splitting of Al(CH3)3* into Al(CH3)2* and CH3* on the (110) face of molybdenum with preadsorbed chlorine at 8.0 × 10¹⁴ cm⁻², 1.12 nm² cell; rev-vdW-DF2 (remark: this method missed its lab check on clean surfaces' barriers; the saddle has no imaginary mode on a rigid slab; the layer rearranges into a higher form than its reference, and a lower one may exist); activation barrier from the adsorbed reactant 0.87 eV; energy of the transition state relative to the gas-phase reactant 0.37 eV
the reaction OH* → H* + O* on Ir(100); optB88-vdW//rev-vdW-DF2 (remark: the same calculation in rev-vdW-DF2 missed its lab check); activation barrier from the adsorbed reactant 0.90 eV
reaction Ru(PhEt)(chd)* → Ru(chd)* + PhEt* on Ru(10-15) precovered with 1.2 PhEt per nm², 1.69 nm² cell, PhEt: ethylbenzene, chd: 1,3-cyclohexadiene; RPBE//rev-vdW-DF2 (remark: an adsorbate's ring lies on the surface, and has nearly left its metal; the saddle has no imaginary mode on a rigid slab); activation barrier from the adsorbed reactant 0.13 eV
CCCHCO(ads) → CHCC(ads) + CO(ads) on Rh(100); RPBE//rev-vdW-DF2; activation barrier from the adsorbed reactant 0.49 eV
cleavage of Al(C2H5)I2* into Al(C2H5)I* and I* on the Al/Cu-terminated (101) surface of θ-phase CuAl2; RPBE//rev-vdW-DF2 (remark: the top lies below the separated reactants or products); activation barrier from the adsorbed reactant -0.01 eV; energy of the transition state relative to the gas-phase reactant -0.78 eV